Simulation summary

amorphous Si₂N₂O surface with 1.7 NH₂/nm², 3.4 OH/nm² and 3.4 NH/nm², etch step (*NH)2(*O)Si(OH) + H2O(g) + H2O(g) → (*NH)2Si(OH)2 + *OH + H2O(g) (H2O breaking the Si-O back bond, with a second H2O as the proton's relay), at the silicon atom that originally has 1.62 and 1.66 Å Si-O bonds and 1.70 and 1.73 Å Si-N bonds, losing the 1.66 Å bond, 1.18 nm² per cell; transition-state theory on HSE06-D3(BJ)//r2SCAN+rVV10 (remark: r2SCAN+rVV10 missed its lab check on barriers; its edge-sharing tetrahedra may be unusually reactive; one patch of a glass that a learned potential made; one site of one small amorphous model; the surface is metastable, as it has a lower form); log10 of the rate constant of crossing the barrier in s⁻¹ (from the adsorbed state, 25 °C) -28.3; log10 of the rate constant of crossing the barrier in s⁻¹ (from the adsorbed state, 250 °C) -11.2; log10 of the rate constant of crossing the barrier in s⁻¹ (from the adsorbed state, 600 °C) -2.1
ZrSiO4 (I41/amd), Al on Si's site, charge 0, spin 1/2, about Cs symmetry, nucleus: Si with 4 O at 1.62 to 1.63 Å, 3.55 Å from the atom with the most spin, mean of 2 alike; r2SCAN on HSE06 geometries (remark: a lower, rearranged state exists); net spin on the atom (in its Voronoi cell) -0.001 electrons
bare Mo(110), band of the symmetric Mo-C stretch of CH bonded to two C and two Mo (mixed with the Mo-C stretch of CH bonded to two C and Mo; skeletal bend at CH bonded to two C and two Mo; one mode per cell) at the reacting site after the step RuCp2 → Ru(C5H5)* + C5H5*, 1.1 nm² cell; r2SCAN+rVV10 (remark: not checked against measurements; the product may have lower forms); infrared intensity (per cell, field normal to the surface) 0.1 km/mol
additional He atom in a-TiN, in one cell, at the most stable site, with nearby atoms N 2.33, N 2.43, Ti 2.43, N 2.47, Ti 2.87, Ti 2.88, Ti 2.89, Ti 3.05 Å away; DFT (r2SCAN) (remark: a learned potential made the glass); Bader charge of He -0.06 e; rough partial volume of He 2.2 Å³; largest displacement of a host atom (one of N) 0.06 Å
(2×1) Si(100) with one hydrogen atom chemisorbed on each atom of the surface dimers, etch step H(g) → H (on the site's neighbour Si), with none of the surface's bonds parted, though Si-Si is stretched to 2.9 Å (the first reaction of H• near the C-Si back bond of (*Si)2(*SiH)CH; C in place of the reacting Si atom), simulation box with 1.18 nm² in-plane area; r2SCAN+rVV10 (remark: not checked against measurements); reaction energy (from the separated reactants to the product) -1.12 eV
the reaction Co(iPr-amd)2(g) + 2/3 Si3H8(g) → CoSi2(s) + 4 CH3CCH(g) + 2 CH3CN(g) + 26/3 H2(g) + N2(g), iPr-amd: N,N'-diisopropylacetamidinate; optB88-vdW//rev-vdW-DF2 (remark: this method missed its lab check, putting depositions too far uphill); electronic reaction energy 10.74 eV; reaction free energy with each gas at 1 bar (200 °C) -0.84 eV; reaction free energy with each gas at 1 bar (300 °C) -2.83 eV; reaction free energy with each gas at 1 bar (400 °C) -4.83 eV
non-crystalline InGaZnO₄, O atom (bonded to 2 In and 2 Zn; 3.22 Å from the defect) at an O vacancy holding two H (charge 0; as one H on metal and a hydroxyl; the missing O was bonded to 3 In; nearest metals In at 2.0 Å, In at 2.2 Å, In at 2.3 Å, Zn at 3.0 Å and In at 3.2 Å); LAK on r2SCAN geometries (remark: such values missed their lab check; a learned potential made the glass; includes a lasting rearrangement of the glass; the sign means little, as η is near 1); quadrupole coupling C_Q of ¹⁷O 1.72 MHz
amorphous gallium zinc oxide with an atomic Ga:Zn ratio of 1:1, Zn atom (bonded to 4 O; 3.59 Å from the defect) at an O vacancy holding one H (charge +1; as H on metal; the missing O was bonded to 2 Ga and 1 Zn; nearest metals Ga at 1.8 Å, Zn at 2.0 Å, Ga at 3.1 Å, Ga at 3.5 Å and Zn at 3.6 Å); LAK on r2SCAN geometries (remark: such values missed their lab check; a learned potential made the glass); quadrupole coupling C_Q of ⁶⁷Zn 22.9 MHz
4H-silicon carbide, Zn(Si), h configuration on the Si sublattice, M(q = -1) = 1 μ_B, M(q = -2) = 0 μ_B; DFT (r2SCAN) (remark: such values missed their lab check); emission width at 0 K (electron capture at charge -1) 0.37 eV; emission width at 0 K (hole capture at charge -2) 0.27 eV
IrAl (Pm-3m), Y migration by the vacancy mechanism, on Al's site, paired with a vacancy of Al; optB86b-vdW on r2SCAN geometries (remark: not checked against measurements; activation energies built on it missed their lab check); migration barrier (in all three dimensions) 2.13 eV; top of the highest hop in which the guest moves (above the lowest guest-vacancy pair) 2.13 eV
Ge(100)-(2×1):H,OH with one of each on every dimer and all OH along the same edge of the row, C atom (in C5H2F6O2; bonded to 2 C and O) of reacted hexafluoroacetylacetone (enol) (turned into C5H3F6O3 (with OH from the slab, on Ge)), 0.78 nm⁻² coverage; r2SCAN+rVV10 (remark: other products may be lower); shortest bond length C-C 1.33 Å; longest bond length C-C 1.50 Å; bond length C-O 1.35 Å; height above the adsorbate-free surface's top heavy atom 2.0 Å
OH-terminated amorphous Al₂O₃ (7.2 OH nm⁻²), N atom (bonded to 2 H and C, and to Al of the surface; donating an H bond to O) of intact adsorbed (3-aminopropyl)triethoxysilane, 0.45 nm⁻² coverage; PBEsol ΔSCF on r2SCAN+rVV10 geometries (remark: its lab check passed, but had no case like this; one small patch, and a learned potential made the glass; the surface is metastable, as it has a lower form); core-level N 1s binding energy (from the vacuum level of the adsorbate-free surface, calibrated to one measured line) 405.19 eV
gallium(III) arsenide (GaAs), Alᵢ, net charge +1 e; HSE06 (partly with r2SCAN force constants) + T-matrix (remark: not checked against measurements; the defect's scattering is probably a little low; a charged defect's resonance can depend on the cell's size); lowest resonant phonon-scattering frequency (sharp or broad, from the scattering phase shifts) 3.8 THz
Mg:Hf₀.₅Zr₀.₅O₂, monoclinic P21/c, with Mg on 3.12% of cation sites, compensating V_O on 1.56% and uncompensated V_O on 1.56% of O sites, σ = 0, single SQS configuration, Zr₁₆Hf₁₅MgO₆₂; r2SCAN+rVV10 (remark: not checked against measurements); shortest edge of the pseudocubic cell 5.113 Å; middle edge of the pseudocubic cell 5.194 Å; longest edge of the pseudocubic cell 5.273 Å
interstitial H at a Σ5 (310)[001] symmetric tilt grain boundary in C1-structured NiSi₂, area per solute atom of 0.92 nm²; RPBE (remark: not checked against measurements; the fracture surfaces are metastable; the cut leaves faces that lie above the crystal's plain ones); Rice-Wang change in the work of separation per solute atom (negative if embrittling) (solute left where the cleavage finds it) -0.74 eV
amorphous indium zinc oxide with an atomic In:Zn ratio of 1:1, O atom (bonded to 4 In and 1 Zn; to 3 In and 1 Zn without the defect; 2.96 Å from the defect) at an O vacancy holding one H (charge -1; as H on metal; the missing O was bonded to 3 In; nearest metals In at 2.1 Å, In at 2.2 Å, In at 2.3 Å, Zn at 3.1 Å and Zn at 3.2 Å); LAK on r2SCAN geometries (remark: such values missed their lab check; a learned potential made the glass; it may ionize in a larger cell; metals trap two of the electrons, and in HSE06 such forms are almost never as stable as charge +1); quadrupole coupling C_Q of ¹⁷O -1.51 MHz